monoclinic HfO$_2$ (P2$_1$/c), complex of a S-on-O substitution and a Nb-on-Hf substitution (S$_{O}$–Nb$_{Hf}$), charge -1, spin 1, on the O site with 3 Hf at a mean 2.08 Å, about C1 symmetry, nucleus: O with 2 Hf at 2.02 to 2.05 Å and 1 Nb at 2.16 Å, 2.16 Å from the atom with the most spin by HSE (remark: the sign means little, as η is near 1) -> C$_Q$(¹⁷O) -1.86 MHz, quadrupolar asymmetry parameter η$_Q$ 0.93
theta-Al$_2$O$_3$, complex of a missing Al atom and a N-on-O substitution (v$_{Al}$–N$_{O}$), charge -1, spin 1/2, on the Al site with 4 O at a mean 1.77 Å and the O site with 3 Al at a mean 1.79 Å, about C1 symmetry, nucleus: O with 1 N at 1.35 Å and 1 Al at 1.95 Å, 1.35 Å from the atom with the most spin by r2SCAN on HSE06 geometries (remark: this charge is never the stable one) -> C$_Q$(¹⁷O) -12.3 MHz, spin-up minus spin-down electron count in the atom's Voronoi cell 0.304 electrons
m-ZrO$_2$, complex of a N-on-O substitution and a Cl-on-O substitution (N$_{O}$–Cl$_{O}$), charge -1, spin 1/2, on the O site with 4 Zr at a mean 2.21 Å and the O site with 3 Zr at a mean 2.09 Å, about C1 symmetry, nucleus: O with 4 Zr at 2.15 to 2.28 Å, 3.75 Å from the atom with the most spin by r2SCAN on HSE06 geometries (remark: the sign means little, as η is near 1) -> C$_Q$(¹⁷O) -0.39 MHz
zircon-type HfSiO$_4$, vanadium-on-Hf substitution, charge -1, spin 1, about Cs symmetry, nucleus: O with 1 Si at 1.62 Å, 1 Hf at 2.10 Å and 1 V at 2.28 Å, 2.28 Å from the atom with the most spin by r2SCAN on HSE06 geometries (remark: the sign means little, as η is near 1) -> C$_Q$(¹⁷O) 2.83 MHz
HfZrO$_4$ (Pc), complex of a W-on-Hf substitution and a Mg-on-Hf substitution (W$_{Hf}$–Mg$_{Hf}$), polar orthorhombic phase, Hf and Zr in alternate (001) planes, charge -1, spin 1/2, about C1 symmetry, nucleus: O with 1 W at 1.92 Å and 2 Zr at 2.11 to 2.19 Å, 1.92 Å from the atom with the most spin by HSE (remark: the sign means little, as η is near 1) -> C$_Q$(¹⁷O) 2.44 MHz, quadrupolar asymmetry parameter η$_Q$ 0.96
cubic Y$_2$O$_3$, complex of the H interstitial and a Hf-on-Y substitution (H$_{i}$–Hf$_{Y}$), charge +1, spin 1/2, on the Y site with 6 O at a mean 2.28 Å, about C1 symmetry, nucleus: O with 4 Y at 2.27 to 2.33 Å and 1 H at 2.38 Å, 2.38 Å from the atom with the most spin by r2SCAN on HSE06 geometries (remark: this charge is never the stable one) -> C$_Q$(¹⁷O) -1.42 MHz, spin-up minus spin-down electron count in the atom's Voronoi cell 0.097 electrons
anatase TiO$_2$, vanadium-on-Ti substitution, charge +2, spin 1/2, about C1 symmetry, nucleus: O with 3 Ti at 1.91 to 2.00 Å, 2.72 Å from the atom with the most spin, mean of 2 alike by HSE (remark: a lower, rearranged state exists; the sign means little, as η is near 1) -> C$_Q$(¹⁷O) -1.13 MHz, quadrupolar asymmetry parameter η$_Q$ 0.91